Task: estimate the PW91 result for tetragonal AgCo2Al6 (P4/mmm) (pressurized to 4 GPa).
Answer: average DOS within approximately ±0.2 eV of the Fermi level 0.609 states/eV per atom

Task: estimate the PBE result for MgLi (R-3m) (on the lattice of MgAg).
Answer: average DOS within approximately ±0.2 eV of the Fermi level 0.396 states/eV per atom and average Fermi velocity 8.568 10⁵ m/s

Task: estimate the LDA result for Pb2CoReO6 (I4/m).
Answer: average DOS within approximately ±0.2 eV of the Fermi level 0.491 states/eV per atom, spin polarization near EF -37.94 % and highest spin moment of any atom 2.397 Bohr magnetons

Q: What does PBE give for tetragonal ZrTaC2 (P4/mmm)?
A: The average DOS within approximately ±0.2 eV of the Fermi level is 0.289 states/eV per atom and the average Fermi velocity is 7.491 10⁵ m/s.

Task: estimate the r²SCAN+D3(BJ) result for AuAlTe2 (P3m1).
Answer: average DOS within approximately ±0.2 eV of the Fermi level 0.224 states/eV per atom and average Fermi velocity 3.131 10⁵ m/s

Q: What does revTPSS give for orthorhombic RuPd2Ir3Si3 (Amm2)?
A: The average DOS within approximately ±0.2 eV of the Fermi level is 0.704 states/eV per atom.

Q: What does TPSS give for tetragonal HfSi4C3Ge2 (I-4m2) (uniaxial [001] strain of -1%)?
A: The average DOS within approximately ±0.2 eV of the Fermi level is 0.275 states/eV per atom.

Task: estimate the LDA (VWN) result for ZnSnN2 (P-6m2).
Answer: average DOS within approximately ±0.2 eV of the Fermi level 0.268 states/eV per atom

Task: estimate the PBEsol result for orthorhombic Au2Cu2In3Sn (Pmm2).
Answer: average DOS within approximately ±0.2 eV of the Fermi level 0.329 states/eV per atom

Task: estimate the PBE result for orthorhombic PtNi3 (Cmmm).
Answer: average DOS within approximately ±0.2 eV of the Fermi level 1.527 states/eV per atom, average Fermi velocity 2.487 10⁵ m/s, spin polarization near EF -68.46 % and highest spin moment of any atom 0.803 Bohr magnetons

Task: estimate the PBE result for orthorhombic TiNbSi2 (Pmmm) ([010] axis strained by +3%, remaining dimensions unchanged).
Answer: average DOS within approximately ±0.2 eV of the Fermi level 0.613 states/eV per atom, average Fermi velocity 4.471 10⁵ m/s, elastic strain energy 10.95 meV/atom and stress along the uniaxial loading direction (positive for tension) 7.150 GPa

Q: What does r2SCAN give for AlB3N2P2 (P3m1)?
A: The average DOS within approximately ±0.2 eV of the Fermi level is 0.214 states/eV per atom.